Calculated properties

hexagonal lanthanum oxysulfide (P-3m1), +3% biaxial strain in the (0001) plane by MACE-MPA-0 (machine-learned potential) (remark: without LO-TO splitting) => highest-frequency Γ mode without LO–TO splitting 394 1/cm
hexagonal Cu6Sn2BiSb (P-6m2) by OFR2 => cell volume per atom 17.9 Å³/atom